First-principles data

Ir adatom on Ir(111), ε_biax = +1.5%
functional: RPBE
remark: not checked against measurements
hopping diffusion barrier in the easiest direction: 0.503 eV

single Cu adatom on one layer of pseudomorphic Ag on Mo(110)
functional: RPBE
remark: not checked against measurements; the clean slab's structure differs between functionals; the added element's arrangement is assumed
hopping diffusion barrier in the easiest direction: 0.224 eV
barrier for exchange with a surface atom: 0.520 eV